formula, system, functional, remark, quadrupole coupling C_Q of ¹⁷O [MHz]
amorphous InGaZnO4 of low density (5.53 g/cm³), "O atom (bonded to 2 In and 1 Zn; 3.15 Å from the defect) at an O vacancy (charge +2; the missing O was bonded to 3 In and 1 Ga; nearest metals In at 1.7 Å, Ga at 2.5 Å, In at 2.5 Å, In at 2.6 Å and Zn at 3.0 Å)", LAK on r²SCAN geometries, such values missed their lab check; a learned potential made the glass; includes a lasting rearrangement of the glass, 3.36